Sr2CoZnO2S2 (P3m1) / B3PW91 / calculated band gap: 3.08 eV
monoclinic MnCu$_{2}$SiS$_{3}$Se (Cm), lattice fixed to that of Cu$_{2}$CdSiS$_{3}$Se / HSE06 hybrid DFT / calculated band gap: 2.40 eV
HfIrSb (P4/nmm) / r2SCAN meta-GGA / calculated band gap: 0.00 eV
rhombohedral GaZnAsS (R3m), -0.8% isotropic strain within the (0001) plane / r²SCAN+D3(BJ)-ATM / calculated band gap: 1.55 eV
monoclinic PtZr$_{2}$HfS$_{8}$ (P2/m), lattice fixed to that of HfZr$_{2}$PtSe$_{8}$ / HSE06+D3(BJ) / calculated band gap: 1.87 eV
cubic Sr$_{2}$NH (strontium nitride hydride) (Fd$\bar{3}$m) / vdW-DF-cx / calculated band gap: 1.72 eV
tetragonal Ir$_{7}$Ni (I4/mmm), lattice fixed to that of NiCu$_{7}$ / optB86b-vdW / calculated band gap: 0.00 eV
trigonal MgGeTeO$_{6}$ (P312), lattice fixed to that of CdGeTeO$_{6}$ / MN15 / calculated band gap: 6.32 eV
Cu3SbSe4 (I-42m), -1.5% biaxial strain in the (110) plane / DFT (PBEsol) / calculated band gap: 0.00 eV; vs expt.: unstrained Cu3SbSe4 (I-42m): band gap = 0.3 eV
tetragonal Mo$_{8}$V (I4/mmm), (001) biaxial strain, ε$_{∥}$ = +2.4%, ε$_{⊥}$ = 0 / HSE06 hybrid DFT / calculated band gap: 0.00 eV
monoclinic Al$_{6}$AsN$_{5}$ (Cm) / HSE06@PBE / calculated band gap: 2.17 eV
trigonal PtHf$_{2}$ZrS$_{8}$ (P3m1) / DFT-LDA / calculated band gap: 0.55 eV